Mg₂Au₂In (space group P4/mbm) by r²SCAN => ratio of absorption cross-section to particle volume for a small sphere suspended in water at wavelengths of 400 to 700 nm 10 μm²/μm³, ratio of absorption cross-section to particle volume for a small sphere suspended in water at wavelengths of 700 to 1350 nm 1.4 μm²/μm³
Pt₂AgSi₄ (space group R-3m) by r²SCAN => ratio of absorption cross-section to particle volume for a small sphere suspended in water at wavelengths of 400 to 700 nm 21 μm²/μm³, ratio of absorption cross-section to particle volume for a small sphere suspended in water at wavelengths of 700 to 1350 nm 5.5 μm²/μm³
LaNiSi₃ (space group I4mm) by r²SCAN => ratio of absorption cross-section to particle volume for a small sphere suspended in water at wavelengths of 400 to 700 nm 11 μm²/μm³, ratio of absorption cross-section to particle volume for a small sphere suspended in water at wavelengths of 700 to 1350 nm 4.5 μm²/μm³
Sr₂RhPd₄Sb₃ (space group P-4m2) by r²SCAN => ratio of absorption cross-section to particle volume for a small sphere suspended in water at wavelengths of 400 to 700 nm 29 μm²/μm³, ratio of absorption cross-section to particle volume for a small sphere suspended in water at wavelengths of 700 to 1350 nm 7.4 μm²/μm³
GdCo2B2C (space group I4/mmm) by r²SCAN => ratio of absorption cross-section to particle volume for a small sphere suspended in water at wavelengths of 400 to 700 nm 16 μm²/μm³, ratio of absorption cross-section to particle volume for a small sphere suspended in water at wavelengths of 700 to 1350 nm 4.7 μm²/μm³
NdPtSi (space group I41md) by r²SCAN => ratio of absorption cross-section to particle volume for a small sphere suspended in water at wavelengths of 400 to 700 nm 25 μm²/μm³, ratio of absorption cross-section to particle volume for a small sphere suspended in water at wavelengths of 700 to 1350 nm 6.4 μm²/μm³
BaAu4As3 (space group P4/mmm) by r²SCAN => ratio of absorption cross-section to particle volume for a small sphere suspended in water at wavelengths of 400 to 700 nm 17 μm²/μm³, ratio of absorption cross-section to particle volume for a small sphere suspended in water at wavelengths of 700 to 1350 nm 6.3 μm²/μm³
Ca₂Ir₅Si₄ (space group Fmmm) by r²SCAN => ratio of absorption cross-section to particle volume for a small sphere suspended in water at wavelengths of 400 to 700 nm 19 μm²/μm³, ratio of absorption cross-section to particle volume for a small sphere suspended in water at wavelengths of 700 to 1350 nm 5.0 μm²/μm³
Sr₂Sc₂Bi₂S (space group I4/mmm) by r2SCAN+rVV10 => ratio of absorption cross-section to particle volume for a small sphere suspended in water at wavelengths of 400 to 700 nm 13 μm²/μm³, ratio of absorption cross-section to particle volume for a small sphere suspended in water at wavelengths of 700 to 1350 nm 7.5 μm²/μm³
CaAu (space group Pnma) by r²SCAN => ratio of absorption cross-section to particle volume for a small sphere suspended in water at wavelengths of 400 to 700 nm 34 μm²/μm³, ratio of absorption cross-section to particle volume for a small sphere suspended in water at wavelengths of 700 to 1350 nm 5.5 μm²/μm³
Ba₆Rh₂Au (space group C2/m) by r²SCAN => ratio of absorption cross-section to particle volume for a small sphere suspended in water at wavelengths of 400 to 700 nm 27 μm²/μm³, ratio of absorption cross-section to particle volume for a small sphere suspended in water at wavelengths of 700 to 1350 nm 10 μm²/μm³
BaAu₅In (space group R-3m) by r²SCAN => ratio of absorption cross-section to particle volume for a small sphere suspended in water at wavelengths of 400 to 700 nm 22 μm²/μm³, ratio of absorption cross-section to particle volume for a small sphere suspended in water at wavelengths of 700 to 1350 nm 4.0 μm²/μm³
V4W5Mo (space group P4/mmm) by r²SCAN => ratio of absorption cross-section to particle volume for a small sphere suspended in water at wavelengths of 400 to 700 nm 11 μm²/μm³, ratio of absorption cross-section to particle volume for a small sphere suspended in water at wavelengths of 700 to 1350 nm 4.3 μm²/μm³
HfZr3Bi4 (space group Pmmn) by r2SCAN+rVV10 => ratio of absorption cross-section to particle volume for a small sphere suspended in water at wavelengths of 400 to 700 nm 13 μm²/μm³, ratio of absorption cross-section to particle volume for a small sphere suspended in water at wavelengths of 700 to 1350 nm 5.5 μm²/μm³
Hf₃TiC₂Se₂ (space group P3m1) by r²SCAN => ratio of absorption cross-section to particle volume for a small sphere suspended in water at wavelengths of 400 to 700 nm 20 μm²/μm³, ratio of absorption cross-section to particle volume for a small sphere suspended in water at wavelengths of 700 to 1350 nm 5.6 μm²/μm³
Ni4AuIn (space group F-43m) by r²SCAN => ratio of absorption cross-section to particle volume for a small sphere suspended in water at wavelengths of 400 to 700 nm 23 μm²/μm³, ratio of absorption cross-section to particle volume for a small sphere suspended in water at wavelengths of 700 to 1350 nm 4.4 μm²/μm³
Y₄InTe₂ (space group Cmcm) by r2SCAN+rVV10 => ratio of absorption cross-section to particle volume for a small sphere suspended in water at wavelengths of 400 to 700 nm 21 μm²/μm³, ratio of absorption cross-section to particle volume for a small sphere suspended in water at wavelengths of 700 to 1350 nm 8.4 μm²/μm³
Dy4FeGa12 (space group Im-3m) by r²SCAN => ratio of absorption cross-section to particle volume for a small sphere suspended in water at wavelengths of 400 to 700 nm 11 μm²/μm³, ratio of absorption cross-section to particle volume for a small sphere suspended in water at wavelengths of 700 to 1350 nm 3.7 μm²/μm³
Mo₂Ru₅AlB₂ (space group P4/mbm) by r²SCAN => ratio of absorption cross-section to particle volume for a small sphere suspended in water at wavelengths of 400 to 700 nm 8.7 μm²/μm³, ratio of absorption cross-section to particle volume for a small sphere suspended in water at wavelengths of 700 to 1350 nm 2.6 μm²/μm³
Y2Cu3 (space group Cmcm) by r²SCAN => ratio of absorption cross-section to particle volume for a small sphere suspended in water at wavelengths of 400 to 700 nm 30 μm²/μm³, ratio of absorption cross-section to particle volume for a small sphere suspended in water at wavelengths of 700 to 1350 nm 3.5 μm²/μm³
Ni3GeAs (space group Pmmn) by r²SCAN => ratio of absorption cross-section to particle volume for a small sphere suspended in water at wavelengths of 400 to 700 nm 20 μm²/μm³, ratio of absorption cross-section to particle volume for a small sphere suspended in water at wavelengths of 700 to 1350 nm 6.0 μm²/μm³
DyPd₂Si₂ (space group I4/mmm) by r²SCAN => ratio of absorption cross-section to particle volume for a small sphere suspended in water at wavelengths of 400 to 700 nm 27 μm²/μm³, ratio of absorption cross-section to particle volume for a small sphere suspended in water at wavelengths of 700 to 1350 nm 5.8 μm²/μm³
CoAuSn₄ (space group P4/mmm) by r²SCAN => ratio of absorption cross-section to particle volume for a small sphere suspended in water at wavelengths of 400 to 700 nm 10 μm²/μm³, ratio of absorption cross-section to particle volume for a small sphere suspended in water at wavelengths of 700 to 1350 nm 4.1 μm²/μm³
Pa₃B₂C₄ (space group Immm) by r²SCAN => ratio of absorption cross-section to particle volume for a small sphere suspended in water at wavelengths of 400 to 700 nm 12 μm²/μm³, ratio of absorption cross-section to particle volume for a small sphere suspended in water at wavelengths of 700 to 1350 nm 5.9 μm²/μm³